| Compound | System | Functional | Remark | Reaction energy of the ligand's uptake [eV] |
|---|---|---|---|---|
| CrF3(01-12) at its fivefold site | reaction Cr(NMe2)* + F* + Ga(NMe2)3(g) → Cr(NMe2)2* + GaF(NMe2)2(g) at a top Cr atom (originally bonded to 5 F), 1.27 nm² surface cell | rev-vdW-DF2//r2SCAN+rVV10 | not checked against measurements; a ligand is more a radical than an anion; a state may be metastable; another spin state is close in energy; electrons also move or pair; includes a change of distant moments; its electronic state is in doubt | 0.10 |